{"compound": "ErPdGa2 (021)", "space_group": "Cmcm", "method": "r2SCAN meta-GGA", "WF [eV]": 3.6}
{"compound": "Ni2CuZn2Si (110)", "space_group": "P4/mmm", "system": "nonmagnetic calculation", "method": "r2SCAN meta-GGA", "WF [eV]": 4.8}
{"compound": "Ta2VB4", "space_group": "Immm", "system": "(017) surface", "method": "r2SCAN meta-GGA", "WF [eV]": 4.2}
{"compound": "Zr6CN", "space_group": "P-31c", "system": "(0001) surface", "method": "r2SCAN meta-GGA", "WF [eV]": 4.2}